Calculated properties

According to rev-vdW-DF2, TaNbAl<sub>10</sub> (space group P312) (+2.25% biaxial strain in the (0001) plane) has a total energy per atom referenced to zero strain of 6.683 meV atom⁻¹ and a mean in-plane stress σ<sub>∥</sub> (positive = tensile) of 2.908 GPa. At the SevenNet-l3i5+D3(BJ) (machine-learned potential) level, HfZr<sub>2</sub>Se<sub>6</sub> (space group C2/m) (+0.8% uniaxial strain along [100]) shows a total energy per atom referenced to zero strain of 0.395 meV atom⁻¹ and a uniaxial stress (+ tensile, − compressive) of 0.643 GPa. At the PBE level, Au (+1.5% biaxial strain in the (001) plane) (remark: doubtful) shows a total energy per atom referenced to zero strain of -0.328 meV atom⁻¹. According to PET-OMat-S (machine-learned potential), Nb2Cr2CN (space group P4mm) (-1.5% uniaxial strain along [100]) has a total energy per atom referenced to zero strain of 2.378 meV atom⁻¹ and a uniaxial stress (+ tensile, − compressive) of -4.483 GPa.